When the band of the Ga-O stretch of OH bonded to Ga (one mode per cell) at the reacting site before the step O-SnMe3* + H2O → O-SnMe2(OH)* + CH4 (earlier: SnMe4 binds at O-H and loses Me as CH4) on amorphous InGaZnO4 with 6.9 OH per nm² (1.2 nm² cell) is calculated with PBEsol (remark: not checked against measurements; one small patch, and a learned potential made the glass), the infrared intensity per cell for polarization perpendicular to the surface is 11 km/mol. We ran PBEsol on the band of the bend of NH bonded to two Si (one mode per cell) at the reacting site after the step N-H* + N-HfCl3* → (N)2HfCl2* + HCl (earlier: HfCl4 binds at N-H and loses Cl as HCl) on β-Si3N4(0001) (NH2: 6.0 nm⁻², NH: 6.0 nm⁻²) (cell covering 1.5 square nanometres) (remark: not checked against measurements; another conformer than in r2SCAN+rVV10; the product may have lower forms) and found that its infrared intensity per cell for polarization perpendicular to the surface is 6.3 km/mol. We ran r2SCAN+rVV10 on the band of the O-H stretch of OH bonded to Hf (the 3rd highest in wavenumber of 3 such; one mode per cell) at the reacting site before the step Hf-O-H* + Hf(NMe2)4 → Hf-O-Hf(NMe2)3* + HNMe2 (earlier: HfCl4 binds at O-H and loses Cl as HCl, then H2O replaces the grafted group's Cl with OH, releasing HCl (three times)) on OH-terminated α-cristobalite SiO2(101) with 4.9 single Si-OH groups per nm² (cell covering 1.6 square nanometres) (remark: not checked against measurements) and found that its infrared intensity per cell for polarization perpendicular to the surface is 20 km/mol. When the band of the bend of OH bonded to two Hf (mixed with the skeletal bend at Mo bonded to five F and two O; symmetric Mo-F stretch of F bonded to Hf and Mo; the lower in wavenumber of 2 such; one mode per cell) at the reacting site before the step O-MoF5* + H2O → O-MoF4(OH)* + HF (earlier: MoF6 binds at O-H and loses F as HF) on HfO2(-111) (monoclinic, hydroxylated, terminal OH 2.3/nm², bridging OH 2.3/nm²) (cell covering 1.3 square nanometres) is calculated with rev-vdW-DF2 (remark: not checked against measurements; other bonds also changed, which the equation doesn't show; less sure, as it couples to atoms that were held), the infrared intensity per cell for polarization perpendicular to the surface is 1.6 km/mol. We ran PBEsol on the band of the antisymmetric Ti-Cl stretch of Cl bonded to Rh and Ti (one mode per cell) at the reacting site after the step TiCl4 → TiCl3* + Cl* on bare Rh(111) (1.0 nm² cell) (remark: not checked against measurements; the product may have lower forms) and found that its infrared intensity per cell for polarization perpendicular to the surface is 0.1 km/mol. We ran r2SCAN+rVV10 on the band of the bend of CH bonded to two C and Ir (mixed with the C-C stretch of CH bonded to two C and Ir; the highest in wavenumber of 5 such; 2 modes per cell) at the reacting site before the step C5H5* + H* → CpH (earlier: CpH dissociates at a bond to H) on uncovered (111) face of iridium (cell covering 1.0 square nanometres) (remark: not checked against measurements) and found that its infrared intensity per cell for polarization perpendicular to the surface is 0.0 km/mol. We ran PBEsol on the band of the antisymmetric C-H stretch of CH3 bonded to N (mixed with the antisymmetric C-H stretch of CH3 bonded to Si; the higher in wavenumber of 2 such; 2 modes per cell) at the reacting site after the step SiMe2(NMe2)2 → SiMe2(NMe2)* + NMe2* on bare α-Al2O3(0001) (1.4 nm² cell) (remark: not checked against measurements; other bonds also changed, which the equation doesn't show; the product may have lower forms) and found that its infrared intensity per cell for polarization perpendicular to the surface is 0.2 km/mol. We ran rev-vdW-DF2 on the band of the bend of GeH bonded to Ge and two Si (2 modes per cell) at the reacting site after the step GeH4(g) → GeH3* + H* (at the two atoms of one dimer (bare Ge and bare Ge)) on H/Si(001)-(2×1) (fully covered apart from the reacting sites) (cell covering 2.4 square nanometres) (remark: not checked against measurements; the product may have lower forms) and found that its infrared intensity per cell for polarization perpendicular to the surface is 0.5 km/mol. When the band of the antisymmetric Ti-Cl stretch of Cl bonded to Ru and Ti (one mode per cell) at the reacting site before the step TiCl3* → TiCl2* + Cl* (earlier: TiCl4 dissociates at its bond to Cl) on bare Ru(0001) (1.0 nm² cell) is calculated with r2SCAN+rVV10 (remark: not checked against measurements), the infrared intensity per cell for polarization perpendicular to the surface is 0.5 km/mol. We ran r2SCAN+rVV10 on the band of the rock of CH3 bonded to C (mixed with the C-C stretch of CH3 bonded to C; the 3rd highest in wavenumber of 3 such; 2 modes per cell) at the reacting site after the step AlMe2(OiPr) → AlMe(OiPr)* + Me* on bare Mo(110) (1.1 nm² cell) (remark: not checked against measurements; the product may have lower forms) and found that its infrared intensity per cell for polarization perpendicular to the surface is 3.0 km/mol. We ran rev-vdW-DF2 on the band of the C-H stretch of CH3 bonded to N (the 5th highest in wavenumber of 6 such; one mode per cell) at the reacting site after the step Hf(NMe2)4 → Hf(NMe2)3* + NMe2* on bare AlN(10-10) surface (cell covering 0.9 square nanometres) (remark: not checked against measurements; the product may have lower forms) and found that its infrared intensity per cell for polarization perpendicular to the surface is 0.9 km/mol. We ran rev-vdW-DF2 on the band of the Ge-H stretch of GeH bonded to three Si (one mode per cell) at the reacting site before the step O-H* + HfCl4 → O-HfCl3* + HCl on Si0.5Ge0.5(100), with OH on each dimer's Si and H on its Ge, on alternate sides of the row (1.2 nm² cell) (remark: not checked against measurements; one random arrangement of the alloy) and found that its infrared intensity per cell for polarization perpendicular to the surface is 29 km/mol.